Computed values

Compound, Symmetry, System, Functional, Remark, Result
CsKGe2Br6, Pm, -, HSE06@PBE, -, calculated minimum direct energy gap 4.034 eV
triclinic SnGeSi₂O₈, P1, -2.4% biaxial strain in the (001) plane, PBEsol, -, E(ε) − E(0) 2.368 meV atom⁻¹; avg. in-plane stress (+ = tension) -0.709 GPa
CuAu-type NaBi, -, -, revPBE, -, density of states within about 0.2 eV of the Fermi energy 0.391 states/eV per atom; average v_F 9.842 10⁵ m/s
Rb3K3Cu2O2, P-4m2, -, PBE, -, crystal density 2.659 g/cm^3; mean nearest-neighbour (NN) spacing 2.954 angstrom; a 5.505 angstrom; unit cell dimension c 10.98 angstrom; average nearest-neighbor distance at the 12-coordinate Cu site 3.889 angstrom
rhombohedral Ca₂Hg₃Ge, R3̄m, -, SevenNet-0 (machine-learned potential), -, cell volume per atom 25 A^3/atom
monoclinic Cu₂InAlO₄, C2/m, -, PBEsol, -, conduction-band effective mass 0.52 m_0
ZnMn3Te4, P-3m1, on the lattice of CdMn3Te4, LDA, -, density of states within about 0.2 eV of the Fermi energy 0.735 states/eV per atom; spin polarization near the Fermi level -5.78 %; maximum local spin moment 3.888 Bohr magnetons
rhombohedral ZnGePAs, R3m, "+2% biaxial strain in the (0001) plane, other dimensions held", PET-OMAD-S (machine-learned potential), -, E(ε) − E(0) 8.511 meV atom⁻¹; avg. in-plane stress (+ = tension) 3.058 GPa
cubic K₂TaVO₆, Fm3̄m, -, PBE, doubtful, conduction-band effective mass 0.43 m_0
rhombohedral Al₃AsSe₃, R3m, -, PBEsol, -, enthalpy of formation -0.1 eV atom⁻¹
tetragonal K₂PbSnBr₆, P4/mmm, -, PBE, -, hole effective mass m_h* harmonically averaged over directions 0.110 m_0
Sc3Si2Cl, P-3m1, -, PBEsol, -, density of states within about 0.2 eV of the Fermi energy 0.358 states/eV per atom